compound & symmetry & system & method & remark & substitution energy [eV] \\
\hline
Al5 Co1 Sc3 & No. 38 & Ir atom occupying a Co lattice site (Ir$_{Co}$), 1/4 substitution & GGA-PBEsol & - & -1.12 \\
Mn2AlSi & P4/mmm & Ga substituting for Si, 1 in 8 & GGA-PBEsol & - & 0.98 \\
Co3 Si1 & No. 194 & As atom occupying a Si lattice site (As$_{Si}$), 1/6 substitution & r2SCAN-L & doubtful: the cells may be in different spin or electronic states, so their differences needn't come from the stated change & 1.22 \\
Y5AgIn4 & P4/mmm & Cd substituting for In (14-fold site), 1 in 16 & PET-OMAD-S (machine-learned potential) & - & 0.35 \\
Au1 C2 K1 & No. 123 & Ag atom occupying an Au lattice site (Ag$_{Au}$), 1/8 substitution & HSE & - & 0.72 \\
Al3 Co1 Ni1 Ru1 & No. 156 & Si atom occupying an Al lattice site (Si$_{Al}$) (next to 6 Al, 3 Co, 2 Ni and 3 Ru), 1/18 substitution & GGA-PBEsol & - & 0.04 \\
Cs3Ag3P2 & R-3m & Mg substituting for Ag, 1 in 12 & BEEF-vdW & doubtful: it includes the strain energy of another functional's geometry & 0.63 \\
Hf1 O2 & No. 137 & Gd atom occupying a Hf lattice site (Gd$_{Hf}$), 1/8 substitution & r²SCAN & - & 2.91 \\
Al2 C4 Ta5 Ti1 & No. 156 & Nb atom occupying a Ti lattice site (Nb$_{Ti}$), 1/4 substitution & HSE & - & 0.45 \\
CaGe2O5 & P-1 & Cr substituting for Ca, 1 in 4 & GGA-PBEsol & - & 5.05 \\
N6 Sc1 Y5 & No. 12 & In atom occupying an Y lattice site (In$_{Y}$) (site 3 of 3), 1/15 substitution & r²SCAN & - & 4.15 \\
Cd2 Mg1 Se3 & No. 1 & Bi atom occupying a Se lattice site (Bi$_{Se}$) (site 1 of 6), 1/12 substitution & r²SCAN & - & 3.28 \\